Computed values

- Ba2PtB10 (Pbam, #55), temperature: 300, bands: hse06: Boltzmann transport at a constant relaxation time (r²SCAN's bands fitted to HSE06's, with spin-orbit coupling) Seebeck coefficient without doping at 300 K -37 μV/K